Calculated properties

GGA-PBEsol predicts that rhombohedral PbTl$_2$Se$_2$O$_8$ [#166] has a formation energy of -0.9 eV/atom.